Calculated properties

Calculations on intermetallic TiZnGa (space group P6̄m2) with HSEsol yield a theoretical band gap of 0.00 eV.